Computed values

Calculations on Ni adatom (on S face) on free-standing Janus 2H-WSSe monolayer with DFT-HSE06 (remark: such values missed their lab check) yield a transition level above valence band (+1/0) of 0.90 eV, a transition level below conduction band (+1/0) of 1.33 eV and a transition level relative to the vacuum level (+1/0) of -4.91 eV.
With r2SCAN+rVV10 with HSE06 band edges, we obtain for W_As in monoclinic diarsenic triselenide [P2_1/c] (occupying 4e with 3 Se neighbours at an average 2.43 Å) (remark: a lower state may be missing; spin-orbit coupling matters here, and is left out; less sure for a partly filled d or f shell) a transition level above valence band (+2/0) of 0.63 eV, a transition level below conduction band (+2/0) of 1.37 eV, a transition level above valence band (0/-1) of 1.38 eV and a transition level below conduction band (0/-1) of 0.62 eV.
Calculations on Sr_Al in InAl3P4 (indium aluminum phosphide) [P-43m] (ordered alloy) with DD-RSH-CAM (remark: this method missed its lab check) yield a transition level above valence band (+1/0) of 0.15 eV, a transition level below conduction band (+1/0) of 2.39 eV, a transition level above valence band (0/-1) of 0.77 eV and a transition level below conduction band (0/-1) of 1.78 eV.
With G0W0@r2SCAN + r2SCAN+rVV10 relaxation energies, we obtain for In_Bi in rhombohedral dibismuth tritelluride (remark: spin-orbit coupling matters here, and is left out; a charge may not be stable; not converged with the cell's size; not checked against measurements) a transition level above valence band (0/-1) of 0.81 eV.
Calculations on O_C in 3C-carborundum [F-43m] (spin magnetic moments of 0 and 1 μB in charge states +2 and +1, respectively) with DFT-r2SCAN (remark: this method missed its lab check) yield a transition level above valence band (+2/+1) of 1.45 eV and a transition level below conduction band (+2/+1) of 0.28 eV.
With DD-r2SCAN, we obtain for Y on Al's site next to a vacancy of Al in alpha-Al2O3 [R-3c] (in its lowest form at each charge) (remark: not checked against measurements) a transition level above valence band (-1/-3) of 2.93 eV, a pressure coefficient of the transition level's height above the valence band (-1/-3) of 13 meV/GPa and a pressure coefficient of the transition level's depth below the conduction band (-1/-3) of 37 meV/GPa.
With r2SCAN+rVV10 on r2SCAN geometries, we obtain for interstitial Sb in amorphous SiBCN containing 8% H (averaged over the lowest-energy site in each cell) (remark: not checked against measurements; the glass is a bond-switching model; the guest binds to a flaw of the glass in some cells; an electronic state is unsure; charge or spin leaves the guest in some cells) a transition level above valence band (+1/0) of 0.69 eV.
With DFT-HSE06, we obtain for N on O's site next to interstitial H in InGaZnO4 [P2/m] (with its cations ordered, on the O site with 2 Ga + 2 Zn neighbours at a mean 2.03 Å, net spin 1 μB at charge +1 and 0 μB at charge 0, in a metastable form at charge 0) (remark: one charge is never the lowest (negative U); the pair isn't bound at some charges) a transition level above valence band (+1/0) of 1.39 eV and a transition level below conduction band (+1/0) of 1.63 eV.
Calculations on Er_Zr in tetragonal zirconium(IV) oxide with DD-RSH-CAM (remark: this method missed its lab check; 4f levels left out) yield a transition level above valence band (+1/-1) of 2.16 eV and a transition level below conduction band (+1/-1) of 4.48 eV.
With DFT-r2SCAN, we obtain for a nearest-neighbor Vac_P–Te_P pair in GaP (gallium monophosphide) (charge-state-specific ground-state geometry) (remark: not checked against measurements) a transition level above valence band (+2/0) of 0.53 eV, a pressure coefficient of the transition level's height above the valence band (+2/0) of -51 meV/GPa and a pressure coefficient of the transition level's depth below the conduction band (+2/0) of 32 meV/GPa.
With DD-r2SCAN, we obtain for Mn on Mg's site in MgO [Fm-3m] (net spin 3 μB at charge +2 and 4 μB at charge +1) a transition level above valence band (+2/+1) of 2.24 eV and a transition level below conduction band (+2/+1) of 6.38 eV.
Calculations on Al on Zr's site next to interstitial H in HfZrO4 [Pc] (net spin 1 μB at charge -1 and 0 μB at charge -2, in a metastable form at charge -2) with DFT-HSE06 (remark: one charge is never the lowest (negative U); the host itself traps this carrier about as well) yield a transition level above valence band (-1/-2) of 5.49 eV and a transition level below conduction band (-1/-2) of 0.13 eV.
With r2SCAN with HSE06 band edges + a polaron self-interaction correction, we obtain for Na_Zn in MgZn7Se8 (magnesium zinc selenide) [F-43m] (ordered alloy, 24g site, CN = 4 (Se), mean bond 2.46 Å) (remark: the host's gap may be too narrow; this method missed its lab check) a transition level above valence band (0/-1) of 0.39 eV and a transition level below conduction band (0/-1) of 2.10 eV.
With DD-r2SCAN, we obtain for S on Si's site next to S on Si's site in diamond cubic Si [Fd-3m] (in its lowest form at each charge) a transition level above valence band (+1/0) of 0.95 eV, a pressure coefficient of the transition level's height above the valence band (+1/0) of -10 meV/GPa and a pressure coefficient of the transition level's depth below the conduction band (+1/0) of -7 meV/GPa.
Calculations on a nearest-neighbor In_Sn–In_Sn pair in rutile tin(IV) oxide (charge-state-specific ground-state geometry) with DFT-HSE06 (remark: not checked against measurements) yield a transition level above valence band (0/-1) of 0.61 eV, a pressure coefficient of the transition level's height above the valence band (0/-1) of -4 meV/GPa and a pressure coefficient of the transition level's depth below the conduction band (0/-1) of 59 meV/GPa.
Calculations on an extra Rh atom in silicon-rich hydrogenated amorphous silicon nitride (SiN:H) with 13% H (mean over cells' lowest sites) with DD-PBE0 on r2SCAN geometries (remark: not checked against measurements; the glass is a bond-switching model) yield a transition level above valence band (+1/0) of 1.66 eV and a transition level above valence band (0/-1) of 1.80 eV.
Calculations on Ru_i in rhombohedral lanthanum aluminium oxide [R-3c] with G0W0@r2SCAN + r2SCAN relaxation energies (remark: a lower state may be missing; less sure for a partly filled d or f shell; r2SCAN misplaces the host's 4f levels; an unsure finite-size correction; the carriers may be the host's own; a charge may not be stable; the host's gap may be too narrow; not converged with the cell's size; not checked against measurements) yield a transition level above valence band (+5/+4) of 0.09 eV.
With DFT-r2SCAN, we obtain for W_Ge in rutile germanium(IV) oxide [P4_2/mnm] (spin magnetic moments of 0 and 1 μB in charge states +2 and +1, respectively) (remark: this method missed its lab check) a transition level above valence band (+2/+1) of 0.76 eV and a transition level below conduction band (+2/+1) of 1.74 eV.
With DD-r2SCAN, we obtain for a nearest-neighbor Sn_Si–Ge_Si pair in alpha-quartz silicon(IV) oxide (spin magnetic moments of 1 and 0 μB in charge states -1 and -2, respectively) (remark: the same atoms are lower as another defect) a transition level above valence band (-1/-2) of 8.37 eV and a transition level below conduction band (-1/-2) of 2.21 eV.
Calculations on an adatom of Hf on free-standing monolayer 1T-SnS2 with r2SCAN+rVV10 + spin-orbit coupling (remark: the adatom has sunk in, nearly as a split interstitial; such values missed their lab check) yield a transition level above valence band (+2/+1) of 0.83 eV, a transition level below conduction band (+2/+1) of 1.13 eV and a transition level relative to the vacuum level (+2/+1) of -6.28 eV.
With r2SCAN+rVV10 + spin-orbit coupling, we obtain for complex of Zr_Mo and a nearby H adatom in unsupported monolayer 2H-MoTe2 (remark: the same atoms are lower as another defect; such values missed their lab check) a transition level above valence band (0/-1) of 0.35 eV, a transition level below conduction band (0/-1) of 0.69 eV and a transition level relative to the vacuum level (0/-1) of -4.60 eV.
Calculations on an extra Ir atom in amorphous LaAlO3 (mean over cells' lowest sites) with DFT-r2SCAN (remark: not checked against measurements; a learned potential made the glass) yield a transition level above valence band (+3/+2) of 1.09 eV, a transition level above valence band (+2/+1) of 1.73 eV and a transition level above valence band (+1/-1) of 2.47 eV.
Calculations on Cl_i in YAG (yttrium aluminium garnet) with r2SCAN with HSE06 band edges (remark: a lower state may be missing; the host's gap may be too narrow; the carriers probably lie mostly on the host's atoms; the guest may have taken a host atom's site) yield a transition level above valence band (+1/0) of 2.46 eV, a transition level below conduction band (+1/0) of 3.79 eV, a transition level above valence band (0/-1) of 3.35 eV and a transition level below conduction band (0/-1) of 2.90 eV.
With DD-RSH-CAM, we obtain for Na on Ga's site in GaAl7N8 [Cm] (an ordered alloy) a transition level above valence band (+1/0) of 1.51 eV, a transition level below conduction band (+1/0) of 4.48 eV, a transition level above valence band (0/-1) of 2.01 eV and a transition level below conduction band (0/-1) of 3.98 eV.
With HSE06 on r2SCAN geometries, we obtain for a single Ga interstitial in amorphous SiO2 containing one OH group for every six Si atoms (averaged over the lowest-energy site in each cell) (remark: not checked against measurements; the glass is a bond-switching model) a transition level above valence band (+3/+1) of 1.44 eV and a transition level above valence band (+1/0) of 5.46 eV.
With r2SCAN+rVV10 with HSE06 band edges, we obtain for C_Zn in MgZnSe2 (magnesium zinc selenide) [P-4m2] (ordered alloy) (remark: the host's gap may be too narrow) a transition level above valence band (+2/+1) of 0.98 eV, a transition level below conduction band (+2/+1) of 1.96 eV, a transition level above valence band (+1/0) of 1.40 eV, a transition level below conduction band (+1/0) of 1.55 eV, a transition level above valence band (0/-1) of 2.14 eV and a transition level below conduction band (0/-1) of 0.80 eV.
Calculations on Ru_Ti in tetragonal strontium titanium trioxide (spin magnetic moments of 2 and 3 μB in charge states +2 and +1, respectively) with DFT-HSE06 (remark: depends on the cell's size; the host itself traps this carrier about as well; may include a distortion of the host itself) yield a transition level above valence band (+2/+1) of 0.42 eV and a transition level below conduction band (+2/+1) of 2.93 eV.
With DD-RSH-CAM, we obtain for Ce_Si in sinoite (disilicon dinitride oxide) (remark: less sure for a partly filled d or f shell; the host's gap may be too wide; not checked against measurements) a transition level above valence band (-1/-3) of 7.18 eV and a transition level below conduction band (-1/-3) of 0.95 eV.
With r2SCAN+rVV10 with HSE06 band edges, we obtain for I_Se in Ge4Se3S [P-1] (atomically ordered alloy, substitution at the 2i Wyckoff site, 3 neighbouring Ge atoms, average site–Ge distance 2.57 Å) (remark: this method missed its lab check) a transition level above valence band (+1/-1) of 1.28 eV and a transition level below conduction band (+1/-1) of 0.18 eV.
With DFT-HSE06, we obtain for a nearest-neighbor N_O–N_O pair in zircon-type hafnium(IV) silicate (charge-state-specific ground-state geometry) (remark: the pair may not be bound; its two charges lie on unlike sites or axes; not checked against measurements) a transition level above valence band (0/-2) of 3.45 eV, a pressure coefficient of the transition level's height above the valence band (0/-2) of 17 meV/GPa and a pressure coefficient of the transition level's depth below the conduction band (0/-2) of 8 meV/GPa.
With r2SCAN+rVV10 with HSE06 band edges, we obtain for interstitial Ta in cristobalite-like GeSe2 [I-42d] (remark: a lower state may be missing; spin-orbit coupling matters here, and is left out; less sure for a partly filled d or f shell; a charge may not be stable) a transition level above valence band (+2/+1) of 0.99 eV, a transition level below conduction band (+2/+1) of 1.38 eV, a transition level above valence band (+1/0) of 1.19 eV, a transition level below conduction band (+1/0) of 1.18 eV, a transition level above valence band (-2/-3) of 2.11 eV and a transition level below conduction band (-2/-3) of 0.27 eV.
Calculations on Sr_In in InN (indium mononitride) with DFT-HSE06 (remark: an unsure finite-size correction; this method missed its lab check) yield a transition level above valence band (0/-1) of 0.35 eV and a transition level below conduction band (0/-1) of 0.33 eV.